First-principles data

H-transfer step from adsorbed MoH(CO)₂ to the Mo(110) surface, MoH(CO)₂* → Mo(CO)₂* + H*; harmonic transition-state theory on r2SCAN+rVV10//rev-vdW-DF2 (remark: the same calculation in rev-vdW-DF2 missed its lab check on barriers); log10(k1/s⁻¹), forward step, T = 200 °C 10.9; log10(k1/s⁻¹), forward step, T = 300 °C 11.3; log10(k1/s⁻¹), forward step, T = 400 °C 11.6; 300 °C reverse rate constant per site at unit coverages, log10(k/s⁻¹) 11.8
the reaction CH3NC(CH3)NCH2* → CH3NC(CH3)NCH* + H* on Ru(10-11); harmonic transition-state theory on RPBE//rev-vdW-DF2; log10(k1/s⁻¹), forward step, T = 200 °C 11.1; log10(k1/s⁻¹), forward step, T = 300 °C 11.4; log10(k1/s⁻¹), forward step, T = 400 °C 11.6; 300 °C reverse rate constant per site at unit coverages, log10(k/s⁻¹) 6.3; log10 γ at 300 °C, γ = reaction probability per gas-surface collision 0.0